Simulation summary

GGA-PBEsol gives tetragonal TiPtGe [P4/nmm, tetragonal] (remark: without LO-TO splitting) a highest zone-center phonon of 307 cm-1.
PET-OMat-S (machine-learned potential) gives monoclinic Fe$_{2}$Co$_{7}$Pt$_{3}$ [Cm, monoclinic] (-2% biaxial strain in the (001) plane) an energy relative to the unstrained cell of 8.544 meV/atom and a mean in-plane stress, positive in tension of -5.897 GPa.
r²SCAN predicts that tetragonal ZrFeGa$_{5}$ [P4/mmm, tetragonal] has a formation energy of -0.3 eV/atom.
HSE gives orthorhombic Ag$_{7}$Ga [Fmmm, orthorhombic] a volume of 17 Å³/atom.